crystal & functional & (ρλ)_ab [10⁻¹⁶ Ω m²] & product of resistivity and electron mean free path along the c direction [10⁻¹⁶ Ω m²] \\
\hline
L11 PdPt & r²SCAN+D3(BJ)-ATM & 4.252 & 5.027 \\